Q: What does r2SCAN give for ordered In0.6Al0.4As in Cm, monoclinic (-0.75% biaxial strain in the (001) plane)?
A: The volume per atom is 25.8 A^3/atom.